First-principles data

Q: What does DFT-PBEsol give for Ge substituting for O (site 3 of 5) in monoclinic Y2O3 in C2/m (1 in 27)?
A: The cell spin magnetic moment is 2 μB and the largest atomic spin magnetic moment is 0.690 μB.

Task: estimate the MS0 result for Pb at the Mo position (Pb_Mo) in wolframite-type MoMgO4 (1 in every 4 substituted).
Answer: cell spin magnetic moment 2 μB and largest atomic spin magnetic moment 0.683 μB

Q: What does DFT (LDA) give for neutral interstitial Sn (Sn_i) in trigonal Sn3HfS6Se2 in P3m1 (36 atoms/cell) (remark: doubtful)?
A: The cell spin magnetic moment is 0.000 μB.

Task: estimate the optPBE-vdW result for a neutral N vacancy in RaThN2 in P63/mmc (32-atom cell) (remark: doubtful).
Answer: cell spin magnetic moment 0.287 μB and largest atomic spin magnetic moment 0.024 μB

Q: What does PBEsol+SOC give for Au at the Hg position (Au_Hg) in cinnabar-type HgO (1 in every 12 substituted)?
A: The cell spin magnetic moment is 0.964 μB, the largest atomic spin magnetic moment is 0.349 μB and the max. abs. orbital moment on a single atom is 0.259 μB.

Task: estimate the optB88-vdW result for Ni at the Al position (Ni_Al) in tetragonal Al2SiS in I-42d (1 in every 32 substituted).
Answer: cell spin magnetic moment 1 μB and largest atomic spin magnetic moment 0.516 μB

Q: What does DFT-r2SCAN give for neutral vanadium on the Ag site in trigonal V2FeAg2KO8 in P-3 (42 atoms/cell) (remark: not the ground state)?
A: The cell spin magnetic moment is 15 μB and the largest atomic spin magnetic moment is 3.716 μB.

Q: What does DFT-PBEsol give for In at the Ni position (In_Ni) in cubic NiCdRb2F6 in Fm-3m (1 in every 4 substituted) (remark: not the ground state)?
A: The cell spin magnetic moment is 5.074 μB and the largest atomic spin magnetic moment is 1.500 μB.

Task: estimate the DFT-PBEsol result for a neutral vacancy on the N sublattice (V_N) (next to 3 Ga, 1 Sc and 2 Y) in monoclinic Ga2ScYN4 in P2/m (32 atoms/cell) (remark: doubtful: the moment doesn't fit the electron count, so bands are partly filled on this k-mesh).
Answer: cell spin magnetic moment 0.688 μB and largest atomic spin magnetic moment 0.067 μB

Q: What does DFT-r2SCAN give for Ni substituting for Al (site 2 of 2) in CaAl4O7 in C2/c (1 in 16)?
A: The cell spin magnetic moment is 3 μB and the largest atomic spin magnetic moment is 1.965 μB.

Q: What does r²SCAN+rVV10 give for Se at the Si position (Se_Si) (11-fold site) in triclinic Al2Fe3Si3 in P-1 (1 in every 12 substituted)?
A: The cell spin magnetic moment is 2 μB and the largest atomic spin magnetic moment is 0.714 μB.

Q: What does N12 give for a neutral vacancy on the Cs sublattice (V_Cs) in cubic MoKCs2F6 in Fm-3m (30 atoms/cell)?
A: The cell spin magnetic moment is 8 μB and the largest atomic spin magnetic moment is 2.407 μB.

Q: What does DFT-r2SCAN give for neutral interstitial O (O_i) in orthorhombic IrWHf2O8 in Cmmm (24 atoms/cell) (remark: doubtful)?
A: The cell spin magnetic moment is 0.000 μB and the largest atomic spin magnetic moment is 0.000 μB.

Task: estimate the DFT-PBEsol result for N at the O position (N_O) (site 2 of 2) in orthorhombic LuH2O2Cl in Pnma (N doping level: 12.5%).
Answer: cell spin magnetic moment 1 μB

Task: estimate the DFT-PBEsol result for Cd substituting for Ga in Zn2GaNO2 in Cmc21 (1 in 6).
Answer: cell spin magnetic moment 1 μB and largest atomic spin magnetic moment 0.252 μB

Q: What does DFT-PBEsol give for Si at the As position (Si_As) (site 3 of 6) in rhombohedral Al5In2As6Sb in R3m (Si doping level: 16.7%) (remark: doubtful)?
A: The cell spin magnetic moment is 0.116 μB and the largest atomic spin magnetic moment is 0.039 μB.

Q: What does TASK give for a neutral vacancy on the P sublattice (V_P) (next to 3 Ga and 1 In) in orthorhombic Ga5InP3As3 in Pmm2 (24 atoms/cell) (remark: doubtful)?
A: The cell spin magnetic moment is 0.444 μB and the largest atomic spin magnetic moment is 0.081 μB.

Q: What does DFT-PBEsol give for Cr at the Ge position (Cr_Ge) in monoclinic InCuGeO4 in Cc (1 in every 4 substituted)?
A: The cell spin magnetic moment is 2 μB.

Task: estimate the SOGGA result for O substituting for F (3-fold site) in LiCaUF8 in I-4 (6.25% O).
Answer: cell spin magnetic moment 0.999 μB and largest atomic spin magnetic moment 0.986 μB

Task: estimate the DFT-r2SCAN result for a neutral vacancy on the Cd sublattice (V_Cd) (site 2 of 3) in rhombohedral HgCd5Te6 in R3 (24 atoms/cell) (remark: doubtful: the moment doesn't fit the electron count, so bands are partly filled on this k-mesh).
Answer: cell spin magnetic moment 1.19 μB and largest atomic spin magnetic moment 0.153 μB

Q: What does DFT (LDA) give for Ge substituting for Ga (site 4 of 7) in Ga7AlSe7S in P3m1 (1 in 21) (remark: doubtful)?
A: The cell spin magnetic moment is 0.241 μB and the largest atomic spin magnetic moment is 0.043 μB.

Task: estimate the DFT-PBEsol result for P at the S position (P_S) (next to 2 Ag and 2 Ga) in monoclinic Ga2AgS3I in Cm (1 in every 15 substituted) (remark: doubtful: it relaxed to a cell whose proportions differ from the given one's by over 8%).
Answer: cell spin magnetic moment 1 μB and largest atomic spin magnetic moment 0.233 μB

Q: What does DFT-HSE06 give for a neutral Se vacancy (next to 1 Fe, 1 Ga and 2 V) in V3FeGaSe8 in R3m (26-atom cell)?
A: The cell spin magnetic moment is 13.83 μB and the largest atomic spin magnetic moment is 3.393 μB.

Task: estimate the BLYP result for N substituting for O (site 4 of 6) in CdZn2O3 in Pm (4.17% N).
Answer: cell spin magnetic moment 1 μB and largest atomic spin magnetic moment 0.571 μB

Q: What does PBEsol+SOC give for Si at the N position (Si_N) (6-fold site) in tetragonal Mg3BN3 in P4/mmm (1 in every 24 substituted) (remark: doubtful: the moment doesn't fit the electron count, so bands are partly filled on this k-mesh)?
A: The cell spin magnetic moment is 1.223 μB, the largest atomic spin magnetic moment is 0.222 μB and the max. abs. orbital moment on a single atom is 0.006 μB.

Q: What does TM give for Ir at the Li position (Ir_Li) in hexagonal NbLiO2 in P6_3/mmc (Ir doping level: 12.5%)?
A: The cell spin magnetic moment is 2 μB and the largest atomic spin magnetic moment is 1.552 μB.

Task: estimate the LAK result for N at the O position (N_O) (site 2 of 2) in monoclinic CuAsO4 in C2/c (N doping level: 12.5%).
Answer: cell spin magnetic moment 1 μB and largest atomic spin magnetic moment 0.695 μB

Task: estimate the DFT-PBEsol result for Ni at the Cu position (Ni_Cu) in orthorhombic CuKS in Pnma (1 in every 8 substituted).
Answer: cell spin magnetic moment 1 μB and largest atomic spin magnetic moment 0.671 μB

Task: estimate the DFT-r2SCAN result for Ni at the Pd position (Ni_Pd) (next to 2 Cr, 8 Pd and 2 Zn) in orthorhombic ZnPd6Cr in Pmmm (1 in every 24 substituted) (remark: doubtful).
Answer: cell spin magnetic moment 2.482 μB

Task: estimate the DFT-r2SCAN result for O at the N position (O_N) (site 3 of 6) in monoclinic Al2ScB3N6 in Cm (O doping level: 16.7%).
Answer: cell spin magnetic moment 1 μB and largest atomic spin magnetic moment 0.389 μB

Q: What does DFT-PBEsol give for Sn substituting for Zn in stannite Cu2ZnSiTe4 in I-42m (1 in 4) (remark: doubtful)?
A: The cell spin magnetic moment is 0.211 μB and the largest atomic spin magnetic moment is 0.030 μB.

Q: What does DFT (LDA) give for a neutral Br interstitial in ZrSe2Br2 in P-1 (30-atom cell) (remark: doubtful: the moment doesn't fit the electron count, so bands are partly filled on this k-mesh)?
A: The cell spin magnetic moment is 0.667 μB and the largest atomic spin magnetic moment is 0.129 μB.